DFT results

Q: What does HSE06 on r2SCAN geometries give for an O atom (bonded to 1 In, 1 Ga and 1 Zn; 3.74 Å from the defect) at interstitial H (charge +1; as a hydroxyl; nearest metals Ga at 2.4 Å, In at 2.7 Å, Zn at 2.9 Å, In at 2.9 Å and Zn at 3.2 Å) in amorphous InGaZnO4 of low density (4.75 g/cm³) (remark: such values missed their lab check; a learned potential made the glass)?
A: The ¹⁷O quadrupole coupling C_Q (eQV_zz/h) is 5.40 MHz.